Compound  Theory  Remark  Result
gas-phase reaction [BF3]2 → 2 BF3  PBE0-D3(BJ)  not checked against measurements; the dimer is a loose pair  enthalpy of dissociation at 298 K 2.9 kJ/mol; ΔS of reaction at T = 298 K and p = 1 bar 108 J/(mol K)
gas-phase reaction [Nb(OMe)5]2 → 2 Nb(OMe)5  ωB97M(2)//PBE0-D3(BJ)  not checked against measurements  enthalpy of dissociation at 298 K 150.6 kJ/mol
gas-phase reaction [InMeCl2]2 → 2 InMeCl2  PBE0-D3(BJ)  -  enthalpy of dissociation at 298 K 127.8 kJ/mol; ΔS of reaction at T = 298 K and p = 1 bar 167 J/(mol K)
gas-phase reaction Al2Cl6 → 2 AlCl3  PBE0-D3(BJ)  -  enthalpy of dissociation at 298 K 134.5 kJ/mol; ΔS of reaction at T = 298 K and p = 1 bar 169 J/(mol K)
gas-phase reaction [GeBr2]2 → 2 GeBr2  CCSD(T)//PBE0-D3(BJ)  not checked against measurements  enthalpy of dissociation at 298 K 76.0 kJ/mol
gas-phase reaction [GaBr]2 → 2 GaBr  ωB97M(2)//PBE0-D3(BJ)  -  enthalpy of dissociation at 298 K 58.6 kJ/mol
gas-phase reaction [Zn(SiMe3)2]2 → 2 Zn(SiMe3)2  ωB97M-V//PBE0-D3(BJ)  not checked against measurements; the dimer is a loose pair  enthalpy of dissociation at 298 K 68.2 kJ/mol; reaction Gibbs free energy at 298 K and 1 bar 4 kJ/mol; reaction Gibbs free energy at 500 K and 1 bar -43 kJ/mol; reaction Gibbs free energy at 700 K and 1 bar -90 kJ/mol
gas-phase reaction [B(CF3)3]2 → 2 B(CF3)3  ωB97M(2)//PBE0-D3(BJ)  not checked against measurements; a species has a lower, rearranged form; the dimer is a loose pair  enthalpy of dissociation at 298 K 26.5 kJ/mol
gas-phase reaction Al2H2(CH3)4 → 2 AlH(CH3)2  r²SCAN+rVV10//PBE0-D3(BJ)  not checked against measurements  ΔH_diss(298 K) 155.7 kJ/mol
gas-phase reaction Sc2Br6 → 2 ScBr3  rev-vdW-DF2//PBE0-D3(BJ)  not checked against measurements  ΔH_diss(298 K) 180.5 kJ/mol
gas-phase reaction [InMe2Et]2 → 2 InMe2Et  r²SCAN-D4//PBE0-D3(BJ)  -  enthalpy of dissociation at 298 K 45.4 kJ/mol
gas-phase reaction [GaMe2F]2 → 2 GaMe2F  CCSD(T)//PBE0-D3(BJ)  -  enthalpy of dissociation at 298 K 163.9 kJ/mol
gas-phase reaction [In(iPr)3]2 → 2 In(iPr)3  PBE0-D3(BJ)  the dimer is a loose pair  enthalpy of dissociation at 298 K 43.7 kJ/mol; ΔS of reaction at T = 298 K and p = 1 bar 251 J/(mol K)
gas-phase reaction [Mg(OH)2]2 → 2 Mg(OH)2  ωB97M-V//PBE0-D3(BJ) in PySCF  not checked against measurements  enthalpy of dissociation at 298 K 283.6 kJ/mol
gas-phase reaction [CaH2]2 → 2 CaH2  CCSD(T)//PBE0-D3(BJ)  not checked against measurements  enthalpy of dissociation at 298 K 223.5 kJ/mol
gas-phase reaction [Ti(OH)4]2 → 2 Ti(OH)4  ωB97M-V//PBE0-D3(BJ)  not checked against measurements  enthalpy of dissociation at 298 K 82.6 kJ/mol; reaction Gibbs free energy at 298 K and 1 bar 27 kJ/mol; reaction Gibbs free energy at 500 K and 1 bar -14 kJ/mol; reaction Gibbs free energy at 700 K and 1 bar -54 kJ/mol
gas-phase reaction [MgEt2]2 → 2 MgEt2  ωB97M(2)//PBE0-D3(BJ)  not checked against measurements  enthalpy of dissociation at 298 K 106.2 kJ/mol
the gas-phase reaction [SiF2]2 → 2 SiF2  PBE0-D3(BJ)  not checked against measurements  enthalpy of dissociation at 298 K 33.7 kJ/mol; ΔS of reaction at T = 298 K and p = 1 bar 148 J/(mol K)